We ran PBEsol+DMFT on YRhAu2 (space group I-4m2) and found that its largest screened d-shell local moment in the paramagnetic phase is 0.066 Bohr magnetons and its highest instantaneous on-site magnetic moment of the d electrons is 1.155 Bohr magnetons.
When ordered Ta<sub>7</sub>W<sub>0.5</sub>Mo<sub>0.5</sub> (space group P4/mmm) is calculated with PBEsol+DMFT, the largest screened d-shell local moment in the paramagnetic phase is 0.083 Bohr magnetons and the highest instantaneous on-site magnetic moment of the d electrons is 1.739 Bohr magnetons.
When CrPt<sub>7</sub> (space group P-1) is calculated with PBEsol+DMFT, the largest screened d-shell local moment in the paramagnetic phase is 2.623 Bohr magnetons and the highest instantaneous on-site magnetic moment of the d electrons is 3.148 Bohr magnetons.
When SrAgCrTe<sub>3</sub>(010) surface (space group P2<sub>1</sub>/m) (8.4 Å slab) is calculated with PBEsol+DMFT, the largest screened d-shell local moment in the paramagnetic phase is 3.598 Bohr magnetons and the highest instantaneous on-site magnetic moment of the d electrons is 3.792 Bohr magnetons.
When a neutral cobalt-on-phosphorus antisite (next to 9 Co) in Nb<sub>2</sub>Co<sub>12</sub>P<sub>7</sub> (space group P-6) (supercell of 42 atoms) is calculated with PBEsol+DMFT, the largest screened d-shell local moment in the paramagnetic phase is 1.412 Bohr magnetons and the highest instantaneous on-site magnetic moment of the d electrons is 1.824 Bohr magnetons.
When a film, in (101) orientation, of manganese(II) nitride (about 11 Å thick, with iron in place of the outermost manganese) is calculated with PBEsol+DMFT, the largest screened d-shell local moment in the paramagnetic phase is 3.060 Bohr magnetons and the highest instantaneous on-site magnetic moment of the d electrons is 3.381 Bohr magnetons.
When Cr<sub>2</sub>Ag<sub>2</sub>SbS<sub>6</sub>(010) surface (space group C2/m) (16.1 Å slab) is calculated with PBEsol+DMFT, the largest screened d-shell local moment in the paramagnetic phase is 3.226 Bohr magnetons and the highest instantaneous on-site magnetic moment of the d electrons is 3.467 Bohr magnetons.
When MoPt<sub>6</sub>Ni<sub>5</sub> (space group Immm) is calculated with PBEsol+DMFT, the largest screened d-shell local moment in the paramagnetic phase is 0.410 Bohr magnetons, the highest instantaneous on-site magnetic moment of the d electrons is 1.780 Bohr magnetons and the quasiparticle mass enhancement factor m*/m<sub>b</sub> is 1.657.